| crystal | space group | system | method | remark | result |
|---|---|---|---|---|---|
| wz-AlN:Be,Sn with 25% Be and 25% Sn as percentages of all cation sites | - | stress-free, one quasi-random Al24Be12Sn12N48 cell | r2SCAN+rVV10 | - | effective coordination number of Al 4.0; mean bond length of Al 1.893 Å; effective coordination number of Be 3.7; mean bond length of Be 1.799 Å; effective coordination number of Sn 4.0; mean bond length of Sn 2.048 Å |
| β-trisilicon tetranitride | - | substitutional Cr on the Si site (Cr_Si), neutral, 2 unpaired electrons, 1e20 defects/cm³, averaged over directions | PBEsol (partly with r2SCAN force constants) + T-matrix and Boltzmann transport | the same calculation in r2SCAN missed its lab check; leaves out scattering by the defect's spin or reorientation; this method makes the pure crystal's conductivity far too high; a defect's relative effect may be much too large | reduction of the lattice thermal conductivity at 300 K 47 % |
| polar orthorhombic (Pca21) HfO2 with La on 12.5% of the cation sites, Ce on 6.25% of the cation sites and compensating vacancies on 3.12% of the O sites | - | stress-free, one quasi-random Hf26La4Ce2O62 cell | r2SCAN+rVV10 | not checked against measurements; the polar phase is strongly distorted | lattice constant a 5.266 Å; lattice constant b 5.150 Å; lattice constant c 5.154 Å |
| reaction Ru(PhEt)(chd)* → Ru(cyclo[CH2CHCHCHCHCH])(PhEt)* + H* on Ru(0001) precovered with 10.1 H per nm² | - | 1.59 nm² cell, PhEt: ethylbenzene, chd: 1,3-cyclohexadiene | optB88-vdW//rev-vdW-DF2 | the same calculation in rev-vdW-DF2 missed its lab check on clean surfaces' barriers; the search may have missed a lower arrangement of the layer | activation barrier from the adsorbed reactant 1.05 eV; energy of the transition state less that on the clean surface, both relative to the gas 0.34 eV |
| H-terminated Ge(111) (one H per surface Ge atom) | - | etch step (*Ge)GeHCl2 + HF(g) → *GeH + GeHCl2F(g) (HF breaking the last Ge-Ge back bond), 1.25 nm² cell | transition-state theory on HSE06-D3(BJ)//r2SCAN+rVV10 | r2SCAN+rVV10 missed its lab check on barriers | log10 of the rate of crossing the barrier in s⁻¹ (from the gas at 1 Torr, per free site, 25 °C) -28.9; log10 of the rate of crossing the barrier in s⁻¹ (from the gas at 1 Torr, per free site, 250 °C) -15.3; log10 of the rate of crossing the barrier in s⁻¹ (from the gas at 1 Torr, per free site, 600 °C) -8.0; log10 of the rate constant of crossing the barrier in s⁻¹ (from the adsorbed state, 25 °C) -23.5; log10 of the rate constant of crossing the barrier in s⁻¹ (from the adsorbed state, 250 °C) -8.5 |
| reaction Ti(N(CH3)2)* + H* → Ti* + HN(CH3)2* on Si-terminated C49-TiSi2(021) (axes a < c < b) | - | - | harmonic transition-state theory on r2SCAN+rVV10//rev-vdW-DF2 | the same calculation in rev-vdW-DF2 missed its lab check on barriers | log10 of the forward rate constant in s⁻¹ (200 °C, per site at unit coverages) -10.6; log10 of the forward rate constant in s⁻¹ (300 °C, per site at unit coverages) -6.7; log10 of the forward rate constant in s⁻¹ (400 °C, per site at unit coverages) -4.0; log10 of the backward rate constant in s⁻¹ (300 °C, per site at unit coverages) 2.6 |
| additional O atom in a-WSi2 | - | mean over cells, no tunneling | PBEsol + harmonic transition-state theory on rescaled r2SCAN geometries and vibrations | not checked against measurements; the glass itself settled at a site, which makes this unsure; for H in metallic glasses such barriers are mostly above the measured ones; a learned potential made the glass; may be off by several orders of magnitude | log10 of the diffusivity in m²/s (25 °C) -45.1; log10 of the diffusivity in m²/s (100 °C) -37.4; log10 of the diffusivity in m²/s (400 °C) -23.7 |
| ditungsten nitride | I4_1/amd | - | r2SCAN meta-GGA | not checked against measurements; the lattice has imaginary phonons at 295 K in one or more functionals | share of the Fermi surface area (open sheets) 33 %; share of the Fermi surface area (closed electron pockets) 63 %; share of the Fermi surface area (closed hole pockets) 4 % |
| reaction intermediate of Al(C2H5)3 + BH3 → AlH(C2H5)2 + BH2CH2CH3 (ligand exchange, gas phase) | - | singlet, with both the old and the new bonds | ωB97M-V//ωB97X-D3(BJ) | not checked against measurements | enthalpy at 298 K relative to the separated reactants -145.2 kJ/mol |
| coincidence interface of Ru(0001) with TiN(001) | - | matched at 16:11 surface cells, rotated by 4.3°, TiN strained by 3.1% and -0.2% | r2SCAN+rVV10 | the same calculation in r2SCAN missed its lab check; an idealized interface | work of adhesion 2.77 J/m² |
| Ir(111) (clean surface) | - | surface Ir atom (bonded to 9 Ir, and to Co of the adsorbate; 0.1 Å above the adsorbate-free surface's top heavy atom) beside intact adsorbed CoCp2, coverage 0.98 per nm² | RPBE ΔSCF on r2SCAN+rVV10 geometries | its lab check passed, but had no case like this; partly dissociated, with a bond stretched by over 18% | core-level Ir 4f7/2 binding energy (from the Fermi level, calibrated to one measured line) 60.37 eV; core-level Ir 4f7/2 binding-energy shift (relative to the substrate's own line) -0.44 eV |
| an interstitial H2 molecule in amorphous In-Ga oxide (In:Ga = 1:5) | - | mean over sites beside voids | HSE06 + transition-state theory with r2SCAN prefactors | a learned potential made the glass; not checked against measurements | log10 of the lowest-barrier hop's rate per second (charge 0, H2 moves to another place, at 100 °C) -1.2; log10 of the lowest-barrier hop's rate per second (charge 0, H2 moves to another place, at 250 °C) 2.6; log10 of the lowest-barrier hop's rate per second (charge 0, H2 moves to another place, at 400 °C) 4.8 |
| CoSi2 | Fm-3m | randomly placed interstitial C atoms, 12.1 per 100 lattice sites, begun on the site that a DFT search chose | LDA on PBEsol geometries | the interstitials may not be on their most stable site; the lattice partly rebuilt itself on relaxing; some light atoms bonded to each other; not fully relaxed | density of states at the Fermi level 0.28 states/(eV atom) |
| amorphous Ta2O5 with 4.7 OH/nm² | - | reaction O-H* + HfCl4 → O-HfCl3* + HCl at a full inhibitor layer of aniline (bound by aniline + OH* → C6H6N* + H2O; 3.9 per nm²), less one molecule per cell,, 1.27 nm² cell | ωB97M-V//r2SCAN+rVV10 | not checked against measurements; one patch of a glass that a learned potential made; the slab has a lower form | transition-state energy (relative to the separated reactants) -0.29 eV; activation barrier (from the adsorbed state) 1.02 eV; shift of the transition-state energy by the inhibitor (inhibited less uninhibited surface, each at its best site) 1.08 eV; reaction energy (from the separated reactants to the adsorbed products) -0.80 eV; reaction energy (from the separated reactants to the separated products) -0.60 eV |
| perovskite SrTiO3 with 2 substitutional La_Sr and 1 V_Sr in 4 formula units | - | lowest arrangement found, stress-free, space group Amm2, pseudocubic axes a ≤ b ≤ c | r2SCAN+rVV10 | not checked against measurements; omits the quantum motion that keeps real SrTiO3 non-polar; includes local shifts around the defects | mean polar displacement of Ti along a 0.000 Å; mean polar displacement of Ti along b 0.045 Å; mean polar displacement of Ti along c 0.000 Å |
| 10-cation-layer free-standing (11-20) slab of hexagonal wurtzite GaN (P63mc) | - | with 1 H2O taken up on each face per 29 Å² cell | r2SCAN on r2SCAN+rVV10 geometries | not checked against measurements; sensitive to the arrangement of H | magnitude of the difference between its faces' vacuum levels 0.00 eV |
| dissociative electron attachment to gas-phase SFBr yielding SF⁻ + Br | - | - | ωB97M-V//ωB97X-D3(BJ) | not checked against measurements | thermochemical threshold energy at 0 K 0.02 eV |
| gaseous P(iPr)Cl2 | - | name: dichloro(isopropyl)phosphine | r2SCAN-D4//ωB97X-D3(BJ) | this method's mean absolute error is over its lab check's limit | vertical ionization energy 9.05 eV |
| Rh(111) (clean surface) | - | C atom (in CH3; bonded to 3 H, and to 3 Rh of the surface) of reacted AlMe2(OiPr) (split into C4H10AlO (on Rh) and CH3 (on Rh)), coverage 1.01 per nm² | r2SCAN on r2SCAN+rVV10 geometries | other products may be lower | Bader charge of C (ground state) -0.38 e; Bader charge of C (with the core hole, counting its charge) -1.16 e; adsorbate's gain of Bader electrons with the core hole (which overstates the charge transfer) 0.74 |
| gas-phase reaction Rh(hfac)3 + H2 → RhH(hfac)2 + Hhfac | - | hfac: hexafluoroacetylacetonato | transition-state theory on ωB97M(2)//PBE0-D3(BJ) | not checked against measurements; oxidative addition wasn't searched | log10 of the rate per molecule in s⁻¹ under 100 Pa of the co-reactant (200 °C) -12.2; log10 of the rate per molecule in s⁻¹ under 100 Pa of the co-reactant (300 °C) -9.1; log10 of the rate per molecule in s⁻¹ under 100 Pa of the co-reactant (400 °C) -6.9 |
| amorphous TiO2 with 4.1 OH/nm² | - | reaction O-H* + MoO2Cl2 → O-MoO2Cl* + HCl, 1.46 nm² cell, gas at 10 Pa | transition-state theory on r2SCAN+rVV10 | this method missed its lab check on sticking probabilities; a higher saddle may lie on the way; one patch of a glass that a learned potential made | Arrhenius activation energy of the reaction from the adsorbed state (250 °C) 0.39 eV; log10 of the prefactor of the reaction from the adsorbed state in s⁻¹ (250 °C) 13.5; log10 of the rate constant of the reaction from the adsorbed state in s⁻¹ (250 °C) 9.8; log10 of the reverse rate constant in s⁻¹ (250 °C) 10.9; log10 of the reaction probability per collision (250 °C) 0.0 |
| α-cristobalite SiO2(101) surface with a single-silanol density of 4.9 nm⁻² | - | reaction O-SiH3* + H2O → O-SiH2(OH)* + H2 (co-reactant's ligand exchange; following O-H* + SiH3(NiPr2) → O-SiH3* + HNiPr2; the grafted Si is bonded to one O of the surface), 1.63 nm² cell | ωB97M-V//r2SCAN+rVV10 | not checked against measurements | adsorption energy before reaction (negative if bound) -0.65 eV; reaction energy (from the separated reactants to the separated products) -1.25 eV; reaction energy (from the separated reactants to the separated products, at the best site found) -1.34 eV; reaction energy (from the separated reactants to the adsorbed products, before desorption) -1.35 eV; desorption energy of the gaseous product 0.09 eV |
| cubic aluminium antimonide | - | substitutional As on the Sb site (As_Sb), neutral, 1e20 defects/cm³ | PBEsol (partly with r2SCAN force constants) + T-matrix and Boltzmann transport | the same calculation in r2SCAN missed its lab check | lattice thermal conductivity at 300 K (with only the defect's mass change) 33.7 W/(m K); lattice thermal conductivity at 300 K (with only the defect's force-constant change) 36.8 W/(m K) |
| gas-phase oxidative addition Ru(C2H5)Cp(CO) + SiH4 → RuH(C2H5)(SiH3)Cp(CO) | - | - | r2SCAN-D4//ωB97X-D3(BJ) | the same calculation in ωB97M-V missed its lab check on activation energies; part of the path wasn't followed, so the barrier may be higher | activation enthalpy at 298 K (from separated reactants, singlet path) 46.4 kJ/mol |
| bare Cu(111) | - | reaction Hf(NMe2)4 → Hf(NMe2)3* + NMe2* (Hf(NMe2)4 = tetrakis(dimethylamido)hafnium) at a full inhibitor layer of acetic acid (bound by AcOH → C2H3O2* + ½ H2; 6.7 per nm²), less one molecule per cell,, 1.48 nm² cell, gas at 10 Pa | transition-state theory on optB88-vdW//r2SCAN+rVV10 | not checked against measurements; the inhibitors move aside, over an unknown barrier; with estimated vibrations | log10 of the rate constant of the reaction from the adsorbed state in s⁻¹ (250 °C) 2.8 |
| amorphous 3:1:2 indium-gallium-zinc oxide | - | In atom (neighbours O at 2.16, 2.18, 2.19, 2.21, 2.29 and 2.36 Å; nearest metal In at 3.32 Å; 5.32 Å from the defect) at an O vacancy (charge +1; the missing O was bonded to 1 In and 2 Zn; nearest metals In at 2.0 Å, Zn at 2.1 Å, Zn at 2.2 Å, In at 3.3 Å and Ga at 3.5 Å) | HSE06 on r2SCAN geometries | a learned potential made the glass; this form is never the stable one in HSE06 | net s spin on the atom (in its PAW sphere) 0.002 electrons; net p spin on the atom (in its PAW sphere) 0.000 electrons; net d spin on the atom (in its PAW sphere) 0.000 electrons |
| rutile TiO2 with 2 Ti replaced by Gd and 1 oxygen vacancy in a supercell of 8 formula units | - | lowest arrangement found, stress-free, space group C2, the ideal rutile cell's axes a ≤ b | DFT-LDA | the same calculation in PBEsol on the r2SCAN+rVV10 structure missed its lab check | optical permittivity along a 5.42; optical permittivity along b 5.42; optical permittivity along c 6.00 |
| perovskite-type SrTiO3 in which lanthanum replaces 1 of the strontium atoms and aluminum replaces 1 of the titanium atoms in 4 formula units | - | lowest arrangement found, (111) film at -2% biaxial strain, space group P1 | r2SCAN+rVV10 | not checked against measurements; for one orientation of the dopants | strain energy relative to the stress-free cell 62.3 meV per formula unit; mean in-plane stress (positive if tensile) -8.8 GPa |
| gaseous Ru(dmp)2 | - | dmp: 3-dimethylaminopropyl | PBE0-D3(BJ) | - | Ru-C distance (centre to ligand) 1.993 Å; Ru-N distance (centre to ligand) 2.173 Å; intrinsic atomic orbital charge on the central Ru 0.25 e; Bader charge on the central Ru 0.51 e |
| bixbyite indium sesquioxide | - | substitutional N on the O site (N_O), charge 0, spin 1/2, about C1 symmetry, nucleus: In with 5 O at 2.17 to 2.21 Å and 1 N at 2.19 Å, 2.19 Å from the atom with the most spin | PBEsol on HSE06 geometries | the isotropic part lacks core polarization | isotropic ¹¹⁵In hyperfine coupling a -168 MHz; axial ¹¹⁵In hyperfine coupling b (A∥ = a + 2b) -1.53 MHz |
| rock-salt MgO with 4 Be for Mg in 16 formula units | - | one quasi-random cell, (001) film clamped to the lattice of VN, space group P1, pseudocubic axes a ≤ b, single domain at 0 K and fixed strain | DFT-LDA | the same calculation in r2SCAN+rVV10 missed its lab check; r2SCAN+rVV10 misses the rise in permittivity seen in real (Be,Mg)O films | lowest principal static permittivity 8.08; middle principal static permittivity 9.51; highest principal static permittivity 13.1 |
| scandium trialuminide | Pm-3m | free-standing (110) slab, 0.72 nm thick,, 5 atomic layers, both faces Al-terminated, 300 K, current along [001] | r2SCAN meta-GGA | not checked against measurements | ballistic conductance per width (Fermi level shifted by -0.2 eV) 6.49 G₀/nm; ballistic conductance per width (Fermi level shifted by -0.1 eV) 7.35 G₀/nm; ballistic conductance per width (Fermi level shifted by +0.1 eV) 7.69 G₀/nm; ballistic conductance per width (Fermi level shifted by +0.2 eV) 7.70 G₀/nm |